r2SCAN on HSE06 geometries predicts that rhodium on the silicon site (Rh_Si) in 4H-CSi (4H polytype, charge 0, spin 1/2, on the hexagonal site of Si, about Cs symmetry, nucleus: C with 4 Si at 1.88 to 1.89 Å, 4.77 Å from the atom with the most spin, mean of 2 alike) (remark: in a test radical the isotropic part was over 25% off the all-electron value) has an A_iso(¹³C) of 13.0 MHz and a ¹³C anisotropic hyperfine parameter b (A∥ = a + 2b) of 1.48 MHz.

DD-PBE0 on HSE06 geometries predicts that a beryllium substitutional (Be_C) in diamond (C) (charge 0, spin 1, about Cs symmetry, nucleus: C with 4 C at 1.50 to 1.55 Å, 1.5 Å from the atom with the most spin, mean of 2 alike, the lower in isotropic coupling's size of 2 such) has an A_iso(¹³C) of -3.63 MHz, a ¹³C anisotropic hyperfine parameter b (A∥ = a + 2b) of 1.67 MHz and a net unpaired spin inside the atomic Voronoi polyhedron of 0.017 electrons.

r2SCAN on HSE06 geometries gives a carbon–lanthanum defect pair (C_O–La_Hf) in m-HfO2 (charge 0, spin 1/2, on the O site with 4 Hf at a mean 2.20 Å, about C1 symmetry, nucleus: C with 1 O at 1.40 Å, 3 Hf at 2.13 to 2.49 Å and 1 La at 2.56 Å, part of the defect and with the most spin) (remark: in a test radical the isotropic part was over 25% off the all-electron value) an A_iso(¹³C) of 88.4 MHz and a ¹³C anisotropic hyperfine parameter b (A∥ = a + 2b) of 57.6 MHz.

DD-PBE0 on HSE06 geometries gives a carbon–fluorine defect pair (C_Al–F_O) in corundum (Al2O3) (charge +1, spin 1/2, about C1 symmetry, nucleus: C with 3 O at 1.39 to 1.40 Å, part of the defect and with the most spin) an A_iso(¹³C) of 397 MHz, a ¹³C anisotropic hyperfine parameter b (A∥ = a + 2b) of 81.1 MHz and a net unpaired spin inside the atomic Voronoi polyhedron of 0.687 electrons.

r2SCAN on HSE06 geometries gives a carbon–carbon defect pair (C_N–C_N) in wurtzite AlN (P6_3mc) (charge -1, spin 1/2, about Cs symmetry, nucleus: C with 4 Al at 1.91 to 1.96 Å, part of the defect, 2.99 Å from the atom with the most spin) (remark: in a test radical the isotropic part was over 25% off the all-electron value) an A_iso(¹³C) of 64.1 MHz and a ¹³C anisotropic hyperfine parameter b (A∥ = a + 2b) of 34.5 MHz.

HSE06 hybrid DFT gives C on B's site next to a vacancy of B in BN (F-43m) (charge -1, spin 1/2, about Cs symmetry, nucleus: C with 4 N at 1.40 to 1.55 Å, part of the defect, 4.05 Å from the atom with the most spin) an A_iso(¹³C) of 0.76 MHz, a ¹³C anisotropic hyperfine parameter b (A∥ = a + 2b) of 0.38 MHz, a net unpaired spin inside the atomic Voronoi polyhedron of 0.001 electrons and a net p-electron spin within the atom's projector augmented-wave sphere of 0.001 electrons.